{"formula": "CuFe2Sr3O8", "sg": "Pmmm, #47", "xc": "optB88-vdW", "calculated band gap [eV]": 0.00}
{"formula": "W3Si2", "sg": "P4/mbm, #127", "case": "-2% (001) biaxial strain", "xc": "r²SCAN-L", "density of states N(E) averaged over approximately EF ± 0.2 eV [states/eV per atom]": 0.515}
{"formula": "Ga2ScYN4", "sg": "I-4m2, #119", "xc": "DFT-r2SCAN", "harmonic mean of the directional hole effective masses [mₑ]": 0.531, "median optical transition energy [eV]": 5.934}
{"formula": "Pb3Hf3C4Ge2", "sg": "Pmm2, #25", "xc": "DFT-HSE06", "remark": "doubtful: it includes the strain energy of another functional's geometry", "ΔEf [eV per atom]": 0.75}
{"formula": "Al4Ga4Se7S", "sg": "P3m1, #156", "xc": "PET-MAD-S 1.6+D3(BJ) (machine-learned potential)", "elastic stiffness c44 [GPa]": 9.69, "Poisson's ratio νH in the Hill approximation": 0.255}
{"formula": "BiAuRb2", "sg": "Cmcm, #63", "xc": "WC", "remark": "doubtful", "harmonic mean of the directional hole effective masses [mₑ]": 1.813}
{"formula": "SnGa3Y4", "sg": "Pmm2, #25", "xc": "PET-OMat-S (machine-learned potential)", "volume per atom [Å3/atom]": 25.1}
{"formula": "BaSiO3", "sg": "P212121", "case": "-1.2% biaxial strain in the (001) plane", "xc": "SCAN0", "calculated band gap [eV]": 7.43}